{"compound": "lithium and vanadium co-doped zinc blende AlN, 12.5 at.% Li and 12.5 at.% V on the cation sublattice", "system": "unstressed, disorder represented by a single Al36Li6V6N48 quasirandom cell", "method": "r²SCAN+rVV10", "Q_Bader(Al), mean [e]": 2.49, "Q_Bader(V), mean [e]": 1.98, "Q_Bader(Li), mean [e]": 0.87, "Q_Bader(N), mean [e]": -2.22}
{"compound": "layered hexagonal (held flat) Al0.75Sc0.25N with Zn on 2.08% of the cation sites and Zr on 2.08% of the cation sites", "system": "stress-free, one quasi-random Al34Sc12ZrZnN48 cell", "method": "r²SCAN+rVV10", "Q_Bader(Al), mean [e]": 2.51, "Q_Bader(Sc), mean [e]": 1.88, "Q_Bader(Zn), mean [e]": 1.13, "Q_Bader(Zr), mean [e]": 2.34, "Q_Bader(N), mean [e]": -2.32}